DFT results

| Compound | Space group | Theory | Remark | Formation energy [eV atom⁻¹] | measured |
|---|---|---|---|---|---|
| C14H24Ge2 | C2/m | DFT (r2SCAN) | doubtful: it includes the strain energy of another functional's geometry | -0.09 | - |
| GeSi2W2Zr | Amm2 | DFT-PBEsol | - | -0.02 | - |
| La4O3 | I4/mmm | MACE-MPA-0 (machine-learned potential) | - | -2.55 | - |
| BiO6Pb2Sc | Fm-3m | hybrid DFT (HSE06) | - | -1.59 | - |
| Au2K2Te4Zr | C2 | DFT-PBEsol | - | -0.61 | - |
| AlIr4Ti5 | P4/mmm | r2SCAN+rVV10 | - | -0.77 | - |
| Sc2C (discandium carbide) | P-3m1 | RPA@r2SCAN | - | -0.52 | - |
| BiLaO2Te | P2_1/m | WC | doubtful: it includes the strain energy of another functional's geometry | -1.93 | - |
| Au8GaZn2 | C2/m | DFT (r2SCAN) | - | -0.13 | - |
| BiSn2Sr2 | Cmmm | AM05 | doubtful: it includes the strain energy of another functional's geometry | -0.60 | - |
| C6H7NO3 | P21/m | DFT (r2SCAN) | doubtful: it includes the strain energy of another functional's geometry | -0.32 | - |
| NbPtS2Te2 | P2/m | rev-vdW-DF2 | - | -0.49 | - |
| Cu2LaLuO6 | R32 | DFT (r2SCAN) | - | -2.22 | - |
| TaTi6Zr | Amm2 | MACE-MPA-0 (machine-learned potential) | - | 0.05 | - |
| Ni5AgCu4Sn2 | Cm | DFT-PBEsol | - | -0.03 | - |
| chalcopyrite CuTe2Tl | - | DFT (LDA) | - | 0.02 | CuTe2Tl (phase not stated): formation enthalpy -72.6 kJ/mol, or -0.188 eV/atom (298 K, EMF) |
| Al3O2SY9 | P-3m1 | AM05 | doubtful: it includes the strain energy of another functional's geometry | -1.22 | - |
| Sc4FeCu3 | Pmmm | DFT-PBEsol | - | -0.23 | - |
| WRh3 | I4/mmm | r2SCAN+rVV10 | - | -0.23 | - |
| AgFe4MnSe8 | F-43m | PET-OMat-S (machine-learned potential) | not the ground state | -0.20 | - |
| Hg2Cd3Te5 | R3m | DFT (r2SCAN) | - | -0.41 | - |
| AuSe3ThTl | Cmcm | DFT (r2SCAN) | - | -1.18 | - |
| Pb3Se4Sn3Te2 | C2/m | DFT-PBEsol | - | -0.42 | - |
| GaCuSO | R3m | DFT-PBEsol | - | -0.72 | - |
| Mn5Pt | Pmmm | DFT-PBEsol | - | -0.02 | - |
| Ag5Al2 | C2/c | AM05 | doubtful: it includes the strain energy of another functional's geometry | -0.10 | - |
| MgTiCuGa | Pmmm | DFT-PBEsol | - | -0.21 | - |
| HgMgSe2 | P-6m2 | DFT (LDA) | - | -0.63 | - |
| In2KNaO2 | Cm | DFT-PBEsol | - | -1.10 | - |
| V7Rh | I4/mmm | DFT-PBEsol | - | -0.20 | - |
| AlF3Nb | Pm-3m | rev-vdW-DF2 | doubtful: it includes the strain energy of another functional's geometry | -1.56 | - |
| Zr2Si | I4/mcm | OFR2 | - | -0.80 | formation enthalpy -208.36 kJ/mol (298 K) |